{"formula": "BaY2S3", "sg": "P-3m1", "xc": "DFT (r2SCAN)", "formation enthalpy [eV per atom]": -2.3}
{"formula": "Ta2PdSe6", "sg": "#12", "xc": "r2SCAN+rVV10", "formation enthalpy [eV per atom]": -0.8}
{"formula": "C13H12ClNO", "sg": "P21", "xc": "r2SCAN+rVV10", "formation enthalpy [eV per atom]": -0.2}
{"formula": "Y2MgRu2", "sg": "#71", "xc": "DFT (r2SCAN)", "formation enthalpy [eV per atom]": -0.3}
{"formula": "YRuRh2Ga4", "sg": "#166", "xc": "DFT (r2SCAN)", "formation enthalpy [eV per atom]": -0.7}
{"formula": "YbCu2Mo3O12", "sg": "#11", "xc": "r2SCAN+U", "formation enthalpy [eV per atom]": -2.0}
{"formula": "AlS", "sg": "#44", "xc": "DFT (r2SCAN)", "formation enthalpy [eV per atom]": -1.0}
{"formula": "Sr3SbO6", "sg": "#148", "xc": "DFT (r2SCAN)", "formation enthalpy [eV per atom]": -2.4}
{"formula": "C24H22K2O12P4", "sg": "#2", "xc": "r2SCAN+rVV10", "formation enthalpy [eV per atom]": -0.7}
{"formula": "YSbSe3", "sg": "#148", "xc": "r2SCAN+rVV10", "formation enthalpy [eV per atom]": -1.1}
{"formula": "CoNi2Pd3", "sg": "Pmmn", "xc": "DFT (r2SCAN)", "formation enthalpy [eV per atom]": 0.1}
{"formula": "K2BaRuO4", "sg": "#119", "xc": "DFT (r2SCAN)", "formation enthalpy [eV per atom]": -1.8}
{"formula": "LaY2Mg3Rh2Pt", "sg": "Amm2", "xc": "DFT (r2SCAN)", "formation enthalpy [eV per atom]": -0.8}
{"formula": "RbK2UF6", "sg": "#146", "xc": "r2SCAN+U", "formation enthalpy [eV per atom]": -3.3}
{"formula": "K4PbF6", "sg": "#167", "xc": "DFT (r2SCAN)", "formation enthalpy [eV per atom]": -2.8}
{"formula": "Sc5InGa3", "sg": "P63/mcm", "xc": "DFT (r2SCAN)", "formation enthalpy [eV per atom]": -0.6}